a-Ga<sub>2</sub>O<sub>3</sub>, Ga atom (bonded to 5 O; 3.75 Å from the defect) at interstitial H (charge +1; as a hydroxyl; nearest metals Ga at 2.4 Å, Ga at 2.5 Å, Ga at 2.7 Å, Ga at 3.1 Å and Ga at 3.3 Å) by r²SCAN (remark: such values missed their lab check; a learned potential made the glass; includes a lasting rearrangement of the glass; the sign means little, as η is near 1) => quadrupole interaction constant C_Q of the ⁷¹Ga nucleus -17.3 MHz, quadrupolar asymmetry parameter η<sub>Q</sub> 0.96
a-InGaZnO<sub>4</sub>, Ga atom (bonded to 4 O; 3.97 Å from the defect) at an O vacancy (charge +2; the missing O was bonded to 1 In, 1 Ga and 2 Zn; nearest metals Zn at 2.2 Å, Zn at 2.4 Å, In at 2.4 Å, Ga at 3.0 Å and In at 3.6 Å) by r²SCAN (remark: such values missed their lab check; a learned potential made the glass; includes a lasting rearrangement of the glass; the sign means little, as η is near 1) => quadrupole interaction constant C_Q of the ⁷¹Ga nucleus -25.3 MHz, quadrupolar asymmetry parameter η<sub>Q</sub> 0.99
In-Ga-Zn oxide (amorphous, 1:2:1 metal atomic ratio), Ga atom (bonded to 4 O at 1.79 to 1.94 Å), pristine, quenched model 4 by HSE06 on r²SCAN geometries (remark: such values missed their lab check; a learned potential made the glass; the sign means little, as η is near 1) => quadrupole interaction constant C_Q of the ⁷¹Ga nucleus -20.7 MHz
In-Ga-Zn oxide (amorphous, 1:1:2 metal atomic ratio), Ga atom (bonded to 4 O; 3.30 Å from the defect) at interstitial H (charge -1; as a hydroxyl; nearest metals Zn at 2.5 Å, In at 2.6 Å, Zn at 2.6 Å, Zn at 2.9 Å and Zn at 3.0 Å) by LAK on r²SCAN geometries (remark: such values missed their lab check; a learned potential made the glass; it may ionize in a larger cell; metals trap two of the electrons, and in HSE06 such forms are almost never as stable as charge +1; includes a lasting rearrangement of the glass) => quadrupole interaction constant C_Q of the ⁷¹Ga nucleus 8.7 MHz